optB86b-vdW gives a 5-layer stack of InSe in AbbA BccB AbbA BccB CaaC stacking (stacking order: bottom → top, anions: uppercase) (remark: not checked against measurements; sensitive to the choice of valence shells) a per-interface interlayer cohesive energy of 18.83 meV Å⁻².